| Formula | Case | Functional | Remark | Result |
|---|---|---|---|---|
| surface-hydroxylated α-Al₂O₃(0001) with bridge-bonded OH at an areal density of 15.3 nm⁻² | band of the symmetric C-H stretch of CH3 bonded to C (one mode per cell) at the reacting site after the step O-SiMe3* + ZnEt2 → O-ZnEt* + SiMe3Et (earlier: SiMe3(NMe2) binds at O-H and loses NMe2 as HNMe2), 1.4 nm² cell | r2SCAN+rVV10 | the product may have lower forms | mean length of the stretching bonds 1.097 Å; Cartesian force constant between the bond's two atoms (along the bond) 28.6 eV/Å² |
| a-InGaZnO₄ surface at a coverage of 6.9 OH/nm² | band of the Al-O stretch of O bonded to Al and two Zn (one mode per cell) at the reacting site after the step O-H* + O-AlCl2* → (O)2AlCl* + HCl (earlier: AlCl3 monomer binds at O-H and loses Cl as HCl), 1.2 nm² cell | PBEsol | one small patch, and a learned potential made the glass; other bonds also changed, which the equation doesn't show; the product may have lower forms | mean length of the stretching bonds 1.743 Å |